{"formula": "a-InGaZnO4", "case": "O atom (bonded to 1 Ga and 2 Zn; 2.90 Å from the defect) at an O vacancy holding one H (charge -1; as H on metal; the missing O was bonded to 2 Ga and 1 Zn; nearest metals Zn at 1.6 Å, Ga at 1.8 Å, Ga at 1.9 Å, Zn at 3.2 Å and In at 3.3 Å)", "xc": "LAK on r2SCAN geometries", "remark": "such values missed their lab check; a learned potential made the glass; it may ionize in a larger cell; metals trap two of the electrons, and in HSE06 such forms are almost never as stable as charge +1", "NQCC C_Q for ¹⁷O [MHz]": 3.59}